DFT results

At the rMS-RPBEl level, the Cu₆NiPt₅(001) surface [Immm] (11.4 Å film) (remark: doubtful: it includes the strain energy of another functional's geometry) shows a surface energy σ of 1.81 J/m2.
According to HSE06 hybrid DFT, the AsBaCu(001) surface [P2₁3] (9.9 Å film) has a surface energy σ of 0.60 J/m2.
According to DFT-LDA, the InIr₈(100) surface [I4/mmm] (8.2 Å film) (remark: doubtful: it includes the strain energy of another functional's geometry) has a surface energy σ of 3.58 J/m2.
At the r2SCAN meta-GGA level, the AlNOZn(100) surface [Pca2₁] (8.2 Å film) shows a surface energy σ of 1.71 J/m2.
According to HSE06 hybrid DFT, the Al₄AsSb₃(11-20) surface [P3m1] (10.6 Å film) has a surface energy σ of 0.54 J/m2.
At the DFT (PBEsol) level, the CuNiRhTa(100) surface [I-4m2] (3.8 Å film) shows a surface energy σ of 2.73 J/m2.
According to r2SCAN meta-GGA, the (101) surface of RhCo [I41/amd] (13.0 Å film) (remark: doubtful) has a surface energy σ of 2.37 J/m2.
According to r2SCAN meta-GGA, the MgNNi(110) surface [P4/mmm] (6.6 Å film) (remark: doubtful) has a surface energy σ of 0.90 J/m2.
At the r2SCAN meta-GGA level, the antifluorite Li₂S(110) surface [Fm-3m] (16.1 Å film) shows a surface energy σ of 0.60 J/m2.
According to PET-OMat-S (machine-learned potential), the BiIn₂Te(001) surface [Cmcm] (6.1 Å film) has a surface energy σ of 0.12 J/m2.
At the HISS level, the Nb₅PtRu₆(001) surface [Immm] (12.7 Å film) (remark: doubtful: it includes the strain energy of another functional's geometry) shows a surface energy σ of 3.02 J/m2.
According to vdW-DF-cx, the AuCoIn(11-20) surface [P3m1] (6.7 Å film) (remark: doubtful: it includes the strain energy of another functional's geometry) has a surface energy σ of 1.25 J/m2.